Computed values

An In atom (bonded to 5 O; 3.28 Å from the defect) at interstitial H (charge -1; as H on metal; nearest metals Zn at 1.6 Å, In at 1.9 Å, Zn at 2.6 Å, Ga at 3.0 Å and In at 3.3 Å) in am-InGaZnO₄ was studied in r2SCAN (remark: not checked against measurements; a learned potential made the glass; usually not the lowest form at this charge; without the cell's charged background, about 0.2 eV higher per unit of positive charge; with the core hole its sign may differ), where its initial-state In 1s core-level binding energy shift relative to the In average in the defect-free film equals 0.01 eV and its initial-state In 1s core-level binding energy shift relative to the same atom in the defect-free structure equals -0.06 eV.